Calculated properties

Q: What does LDA give for half-Heusler HfPtGe (F-43m) (remark: without LO-TO splitting)?
A: The highest zone-center phonon frequency is 186 cm⁻¹.

Task: estimate the LDA result for the La-Pd-Pb compound LaPdPb2 (P4/mmm).
Answer: formation energy -0.45 eV per atom

Task: estimate the WC result for LiBGeO4 (I-4) (remark: doubtful).
Answer: hole mass (harmonic mean over directions) 3.911 m_e

Task: estimate the HSE06@PBE result for CaCN2 (R-3m) (+1.6% biaxial strain in the (0001) plane).
Answer: calculated smallest direct gap 5.504 eV